| Crystal | Symmetry | System | Functional | Remark | Result |
|---|---|---|---|---|---|
| monoclinic ZrO₂ | - | gold replacing zirconium (Au_Zr), charge -2, spin 1/2, about C1 symmetry, nucleus: Zr with 7 O at 2.07 to 2.30 Å, 3.05 Å from the atom with the most spin | HSE06 hybrid DFT | not checked against measurements | quadrupolar coupling constant of ⁹¹Zr -20.7 MHz; asymmetry parameter of the electric-field-gradient (EFG) tensor 0.68 |
| SiH₃Cl on δ-Ni₂Si(100) in the b < a < c setting, Ni-terminated, precovered with Si (13.4 nm⁻²) | - | 1.05 nm² cell | RPBE//rev-vdW-DF2 | the same calculation in rev-vdW-DF2 missed its lab check on clean surfaces | chemisorption or physisorption energy (negative if bound) 0.19 eV |
| neutral hydrolysis of the B–O bond of the borosilicate glass model cluster B(OH)₂–OSi(OH)₃ in water | - | 4 further explicit waters, in pure water, an alternative to the lowest path found, associative path | LC-ωPBE-D3(BJ)/SMD//B3LYP-D4 | this method missed its lab check | Gibbs free energy of activation ΔG‡ at 25 °C for the greatest climb from the reactants or any previously reached minimum 55.4 kJ mol⁻¹ |
| clean Ge(001)-2×1 | - | band of the scissor of BH2 bonded to two Ge (one mode per cell) at the reacting site after the step BH3(g) → BH2* + H* (at the two atoms of one dimer (bare Ge and bare Ge)), 2.6 nm² cell | rev-vdW-DF2 | other bonds also changed, which the equation doesn't show; the product may have lower forms | harmonic frequency 1037 cm^-1 |
| atomic I adsorbed on Al-terminated γ-TiAl(110) precovered with 7.3 I per nm² | - | 1.37 nm² cell | optB88-vdW//rev-vdW-DF2 | the same calculation in rev-vdW-DF2 missed its lab check on clean surfaces; the surface itself rearranges; the layer has a lower arrangement that the search missed; the search may have missed a lower arrangement of the layer; may include a further rebuilding of the surface | chemisorption or physisorption energy (negative if bound) -1.83 eV |
| luzonite Ga3AlAs4 | P-43m | interstitial Ru, an ordered alloy | r2SCAN with HSE06 band edges | a lower state may be missing; such peaks were too low in GaN | luminescence band maximum for radiative capture of an electron by the defect with charge +1 0.84 eV |
| wurtzite CdS (P63mc) with I on 2.78% of the S sites (5.5×10²⁰ cm⁻³) | - | periodic array of neutral dopants, at the undoped r2SCAN+rVV10 lattice, no spin-orbit coupling | LAK on r2SCAN geometries | not checked against measurements | theoretical intrinsic band gap of the host material 2.002 eV |
| amorphous InZnO_x (In/Zn = 2/1) | - | O atom (bonded to 2 In and 2 Zn at 1.99 to 2.37 Å), defect-free, quenched sample 7 | LAK on r2SCAN geometries | such values missed their lab check; a learned potential made the glass | C_Q(¹⁷O) 3.22 MHz |
| bimolecular gas-phase exchange SiH(OCH₃)₃ + AlH₃ → SiH₂(OCH₃)₂ + AlH₂(CH₃O) | - | - | ωB97X-D3(BJ) | - | reacting Si-O bond length in reactant 1 1.63 Å; first-reactant Mayer bond order for the Si–O bond that undergoes reaction 1.19; Hirshfeld charge of Si in the first reactant 0.50 e; length of the reacting Al–H bond in the second reactant 1.59 Å; Al-H Mayer BO (reacting bond, reactant 2) 0.95; aluminum partial charge in reactant 2 (Hirshfeld scheme) 0.49 e |
| bare Si(111)-2×2 with adatoms | - | band of the bend of SiH bonded to two Cl and Si (the lower in wavenumber of 2 such; one mode per cell) at the reacting site after the step SiH2Cl2(g) → SiHCl2* + H* (at an adatom and the nearest rest atom (bare Si and bare Si)), 1.5 nm² cell | r2SCAN+rVV10 | not checked against measurements; the product may have lower forms | infrared band strength per cell for out-of-plane polarisation 110 km/mol |
| gas-phase exchange SiH₂I₂ + Si(CH₃)₃(N(CH₃)₂) = SiHI₂N(CH₃)₂ + SiH(CH₃)₃ | - | - | PBE0-D3(BJ)//ωB97X-D3(BJ) | not checked against measurements | 298 K activation enthalpy for the singlet channel measured from the separated-reactant asymptote 77.9 kJ mol⁻¹ |
| anatase TiO2 | I41/amd | Sc on Ti's site, net spin 0 μB at charge +1 and 1 μB at charge 0 | HISS | the same atoms are lower as another defect; the spin is unsure; may be a broken-symmetry spin state; the host also self-traps holes; such values missed their lab check | vertical photoionisation energy for hole release from charge state +1 2.92 eV |